Relaxed structures from a DFT study of a recoiling Ga atom in GaN (P63mc); wurtzite structure, bonded to 4 N, 192-atom cell at 0 K, 59° from pointing at a bonded neighbour, on a line that passes 0.6 Å from the N atom 3.7 Å ahead

They can include metastable forms, forms that only their symmetry keeps from distorting, and reference structures, such as a clean host or a free molecule. Many lattices were held, and may come from another functional. Learned potentials proposed many of the starting structures, and made any amorphous part.

A supercell after a recoil (96 Ga and 96 N atoms), relaxed in r2SCAN:
192
Lattice="4.7818 8.2823 -10.3832 -4.7818 -8.2823 -10.3832 -4.7818 13.8038 0" pbc="T T T"
N 0.15 1.916 -18.815
N -1.464 4.691 -18.814
N -3.045 7.442 -18.814
N -4.632 10.2 -18.815
Ga -1.437 1.015 -18.202
Ga -3.037 3.764 -18.184
Ga 0.173 3.784 -18.23
Ga -1.443 6.52 -18.181
Ga -3.038 9.282 -18.181
Ga -4.642 12.047 -18.201
N -1.392 12.006 -16.279
N -1.463 1.017 -16.244
N -3.059 3.764 -16.224
N 0.119 3.77 -16.223
N -4.639 6.523 -16.213
N -1.452 6.536 -16.222
N -6.234 9.288 -16.217
N -3.039 9.281 -16.224
N -4.657 12.043 -16.245
N -3.052 14.809 -16.222
Ga -1.491 -0.821 -15.667
Ga -2.994 12.942 -15.721
Ga -3.053 1.925 -15.585
Ga 0.126 1.948 -15.616
Ga -4.638 4.685 -15.576
Ga -1.46 4.689 -15.598
Ga 1.738 4.678 -15.643
Ga -6.238 7.447 -15.581
Ga -3.048 7.441 -15.578
Ga 0.152 7.436 -15.584
Ga -4.633 10.194 -15.611
Ga -1.417 10.17 -15.62
N -2.807 12.505 -13.894
N -4.677 -0.829 -13.651
N -1.537 -0.812 -13.709
N 0.066 2.034 -13.661
N -1.359 10.048 -13.67
N 0.25 12.959 -13.669
N -3.038 -3.589 -13.643
N -3.055 1.923 -13.627
N -4.643 4.682 -13.624
N -1.487 4.723 -13.637
N 1.754 4.679 -13.645
N -6.241 7.428 -13.644
N 0.168 7.394 -13.627
N -3.059 7.453 -13.624
N -4.66 10.158 -13.619
N -1.453 15.727 -13.627
Ga -4.774 12 -13.31
Ga -1.209 11.862 -13.116
Ga -3.104 -1.769 -12.974
Ga -4.641 0.991 -12.976
Ga -1.449 1.012 -13.019
Ga -6.221 3.756 -12.967
Ga -3.048 3.766 -12.999
Ga 0.11 3.852 -13.01
Ga -7.825 6.529 -12.971
Ga -4.652 6.529 -12.982
Ga -1.462 6.546 -12.994
Ga 1.752 6.504 -12.966
Ga 0.224 9.211 -12.986
Ga -3.018 9.292 -13.01
Ga 0.141 14.784 -12.992
Ga -1.439 17.587 -12.97
Ga -6.286 9.26 -12.947
Ga -3.123 15.132 -12.929
N -3.475 13.265 -12.82
N -4.747 -4.594 -11.08
N -3.097 -1.65 -11.104
N -6.187 9.19 -11.079
N -1.311 12.004 -11.136
Ga -2.737 13.198 -11.069
N -6.254 -1.761 -11.039
N -4.646 1.02 -11.026
N -1.404 1.063 -11.046
N -6.228 3.76 -11.016
N -3.032 3.776 -11.041
N 0.141 3.812 -11.042
N -7.83 6.506 -11.025
N -4.626 6.506 -11.028
N -1.438 6.538 -11.036
N 1.74 6.521 -11.018
N -2.976 9.286 -11.04
N 0.18 9.279 -11.032
N 3.342 9.258 -11.008
N 1.751 12.049 -11.027
N 0.138 14.809 -11.028
N -1.428 17.617 -11.019
N -2.993 15.056 -10.946
Ga -4.62 -6.304 -10.396
Ga -6.153 -3.618 -10.395
Ga -4.662 -0.87 -10.4
Ga -1.767 -0.686 -10.395
Ga -6.226 1.921 -10.388
Ga -3.064 1.956 -10.413
Ga -7.82 4.692 -10.387
Ga -4.634 4.686 -10.4
Ga -1.453 4.705 -10.394
Ga 1.742 4.701 -10.382
Ga -6.266 7.441 -10.396
Ga -3.033 7.406 -10.398
Ga 3.337 7.445 -10.389
Ga 0.159 7.451 -10.387
Ga -4.672 9.849 -10.396
Ga -1.396 10.194 -10.391
Ga 1.78 10.213 -10.395
Ga 0.22 12.973 -10.379
Ga 1.75 15.72 -10.385
Ga 0.169 18.511 -10.386
Ga 0.137 2.011 -10.342
Ga -1.36 15.825 -10.324
Ga -4.37 12.175 -9.673
N -3.022 1.907 -8.455
N -1.368 -0.856 -8.431
N -4.627 -0.836 -8.439
N -6.22 1.906 -8.438
N 0.143 1.944 -8.41
N -7.812 4.679 -8.425
N -4.612 4.68 -8.448
N -1.445 4.696 -8.442
N 1.745 4.682 -8.434
N -6.213 7.445 -8.433
N 3.325 7.442 -8.433
N -3.051 7.468 -8.442
N 0.137 7.453 -8.438
N -1.438 10.213 -8.445
N 1.74 10.21 -8.438
N -4.609 10.291 -8.423
N 0.119 12.966 -8.433
N -1.438 15.725 -8.393
N -3.038 -3.604 -8.277
N -3.157 12.901 -8.307
Ga -3.072 -1.829 -7.816
Ga -4.62 0.99 -7.803
Ga -1.435 1.025 -7.775
Ga -6.204 3.75 -7.833
Ga -3.027 3.756 -7.809
Ga 0.15 3.79 -7.779
Ga -7.824 6.536 -7.813
Ga -4.639 6.52 -7.805
Ga -1.455 6.536 -7.796
Ga 1.727 6.525 -7.805
Ga -6.292 9.294 -7.814
Ga -3.012 9.294 -7.779
Ga 0.164 9.291 -7.793
Ga -1.456 12.038 -7.789
Ga -3.05 14.808 -7.802
Ga 0.157 14.804 -7.774
Ga -1.445 17.58 -7.775
Ga -4.709 12.025 -7.386
N -4.603 0.987 -5.854
N -3.015 3.747 -5.863
N -1.465 6.526 -5.853
N 1.707 6.52 -5.863
N -3.025 -1.732 -5.827
N -1.433 0.991 -5.835
N 0.149 3.764 -5.843
N -4.638 6.518 -5.847
N -6.192 9.272 -5.821
N -3.041 9.289 -5.835
N 0.136 9.288 -5.844
N -1.458 12.045 -5.835
N -3.043 14.795 -5.849
N -4.655 12.034 -5.573
Ga -3.027 1.921 -5.195
Ga 0.155 1.931 -5.188
Ga -4.601 4.675 -5.24
Ga -1.442 4.686 -5.199
Ga 1.73 4.69 -5.186
Ga -6.236 7.437 -5.209
Ga -3.052 7.436 -5.196
Ga 0.123 7.445 -5.201
Ga -1.445 10.205 -5.185
Ga -1.509 -0.805 -5.095
Ga -4.63 10.139 -5.107
Ga -3 12.992 -5.127
N 0.167 1.919 -3.258
N -1.415 4.697 -3.27
N -1.448 -0.827 -3.175
N -3.007 1.914 -3.242
N -3.064 7.445 -3.244
N -4.619 10.195 -3.184
N -1.452 10.203 -3.236
N -3.026 12.964 -3.201
Ga -1.407 1.026 -2.562
Ga -2.953 3.76 -2.59
Ga -1.461 6.518 -2.606
Ga -3.028 9.272 -2.573
Ga -4.624 12.052 -2.583
Ga 0.171 3.774 -2.539
N -3.038 9.279 -0.629
N -4.625 12.051 -0.632
